First-principles data

PBEsol+SOC run on U3Si (space group Pm-3m) (remark: doubtful: it includes the strain energy of another functional's geometry) finished: formation enthalpy = -0.22 eV per atom; vs experiment: U3Si (I4/mcm): formation enthalpy -22 kcal/mol, or -0.239 eV/atom (298 K)
DFT (PBEsol) run on YCoGe (space group P63/mmc) finished: V/N = 17.4 Å³ per atom
HSE06 hybrid DFT run on La2NiTiO6 (space group R-3) (remark: not the ground state) finished: V/N = 12.0 Å³ per atom
rVV10 run on C12H4F4Cl2Se2 (space group P-1) (remark: doubtful: the cell isn't fully relaxed) finished: formation enthalpy = -0.32 eV per atom
N12 run on Au3InSb2 (space group Cmcm), +2% uniaxial strain along [100], other dimensions held finished: DOS near E_F (about ±0.4 eV) = 0.379 states/eV per atom
PET-OMat-S (machine-learned potential) run on Mg3CdF8 (space group Cmmm), -1.5% isotropic strain within the (100) plane finished: V/N = 12.2 Å³ per atom
PET-OMat-S (machine-learned potential) run on Ca8Ni3Pb (space group Pm) finished: shear modulus (VRH average) = 10.61 GPa, Young's modulus E in the Hill approximation = 27.46 GPa, Poisson's ratio (Voigt–Reuss–Hill average) = 0.294, polycrystalline longitudinal elastic wave velocity v_l = 3.402 km/s, speed of sound (shear waves, polycrystal) = 1.836 km/s, θ_D from elastic constants = 194.3 K
r2SCAN meta-GGA run on Ca2AlNbO6 (space group Fm-3m) (remark: doubtful: two programs disagree under PBEsol) finished: direction-averaged hole mass m_h (harmonic mean) = 1.150 m_e
SCAN run on TaNbC2 (space group C2/m), C2/m order finished: DOS near E_F (about ±0.4 eV) = 0.329 states/eV per atom
HSE06 hybrid DFT run on CrPtF6 (space group P-1), using the CuPtF6 cell parameters finished: direction-averaged hole mass m_h (harmonic mean) = 1.883 m_e, maximum atom-resolved spin moment = 2.510 μ_B
r²SCAN-L run on BeSe2 (space group Pnnm), at 6 GPa finished: V/N = 16.7 Å³ per atom
HLE17 run on C5H13Cl3N2Mg (space group P21) finished: electron effective mass = 1.19 m_e
DFT-LDA run on Lu6In2N (space group Fm-3m) finished: calculated VBM–CBM gap = 0.00 eV
r2SCAN meta-GGA run on CaTiF6 (space group Fm-3m) (remark: doubtful) finished: electron effective mass = 5.09 m_e
DFT-LDA run on ScInPo2 (space group P-3m1) finished: DOS near E_F (about ±0.2 eV) = 0.173 states/eV per atom, avg. Fermi velocity v_F = 4.657 10⁵ m/s
MGGAC run on hexagonal ZrO, +0.5% isotropic strain within the (0001) plane finished: DOS near E_F (about ±0.2 eV) = 0.024 states/eV per atom
DFT-LDA run on LaCuSe3 (space group R-3c) finished: calculated VBM–CBM gap = 0.00 eV
TM run on PtSiGe (space group P42/mmc) finished: DOS near E_F (about ±0.4 eV) = 0.355 states/eV per atom
r²SCAN+D3(BJ) run on VMoSe3Te (space group Cm) finished: V/N = 21.2 Å³ per atom
HSE06 hybrid DFT run on Zr6CN4O (space group C2) finished: DOS near E_F (about ±0.4 eV) = 0.241 states/eV per atom
r2SCAN meta-GGA run on V2Al (space group Fmmm) finished: V/N = 13.8 Å³ per atom
EAM (force field) run on Pt2Cu3Au3 (space group P2/m), P2/m configuration, 53% heteroatomic pairs finished: V/N = 14.5 Å³ per atom
r2SCAN meta-GGA run on FeIrPt6 (space group I4/mmm) finished: magnetization M = 0.62 μB/atom
DFT (PBEsol) run on Pb2HgSeTe2 (space group Imm2) finished: V/N = 29.5 Å³ per atom